DFT results

amorphous SiO2 surface with a coverage of 4.1 OH/nm², etch step (*O)3SiF + H2(g) → (*O)2SiHF + *OH (H2 breaking the Si-O back bond), at the Si that starts bonded to F at 1.58, O at 1.60, O at 1.61 and O at 1.63 Å, whose 1.63 Å bond breaks, 1.45 nm² cell
functional: r2SCAN+rVV10
remark: one patch of a glass that a learned potential made; one site of one small amorphous model; the reference surface relaxed to a lower form; the surface is metastable, as it has a lower form; charges from the smooth valence density
Σq_Bader (gas-derived atoms, TS): -0.05 e
net Bader charge on the atoms originating from the gas, with the products adsorbed: 0.00 e

fluorinated α-Al2O3(1-102), with 8.2 terminal F and 8.2 bridging F per nm², etch step *AlF3 + HCl(g) → *AlF3-Cl + H (on 1 O) (HCl splitting its H-Cl bond), 1.22 nm² cell
functional: r2SCAN+rVV10
remark: the saddle covers only a later part of the step; the surface is metastable, as it has a lower form; charges from the smooth valence density
Σq_Bader (gas-derived atoms, TS): -0.04 e

bare monoclinic ZrO2(-111), etch step COF2(g) → COF (on 1 O and 1 Zr) + F (on 1 Zr) (COF2 breaking its C-F bond), 1.33 nm² cell
functional: r2SCAN+rVV10
remark: charges from the smooth valence density
net Bader charge on the atoms originating from the gas, with the products adsorbed: -0.18 e

uncovered (10-10) surface of beta-phase Si3N4, etch step SF4(g) → F (on 1 Si) + SF3 (on 2 N), with the surface's N-Si and N-Si parted (SF4 breaking its S-F bond), 1.32 nm² cell
functional: r2SCAN+rVV10
remark: charges from the smooth valence density
net Bader charge on the atoms originating from the gas, with the products adsorbed: -0.62 e